First-principles data

r²SCAN gives SnCdAg2S4 (Pm) (+4.5% uniaxial strain along [100], other dimensions held) an elastic strain energy of 12.26 meV atom⁻¹ and a longitudinal stress in uniaxial tension (+) or compression (−) of 3.409 GPa.
LDA predicts that FeSi2 (Fm-3m) (-0.5% biaxial strain in the (111) plane) (remark: without LO-TO splitting) has a highest-frequency Γ mode without LO–TO splitting of 334 cm^-1.
r²SCAN gives Cs2TiCl4Br2 (C2/m) an E_f of -2.05 eV per atom.
rVV10 gives InGaS3 (P21/m) (on the lattice of InGaSe3) (remark: without LO-TO splitting) a highest-frequency Γ mode without LO–TO splitting of 314 cm^-1.
GGA-PBEsol gives AuCaAs (P63mc) a mean atomic volume of 21.7 A^3/atom.
GGA-PBEsol gives InSc4GaN6 (P3m1) a Debye temperature derived from elastic moduli of 721.5 K.
r²SCAN gives MgWSe4 (P2/c) an avg. 1NN shell distance (Se site) of 2.552 Å.
GGA-PBEsol predicts that Ga3In3P4Sb2 (P3m1) (on the lattice of In3Ga3As4Sb2) (remark: without LO-TO splitting) has a highest-frequency Γ mode without LO–TO splitting of 327 cm^-1.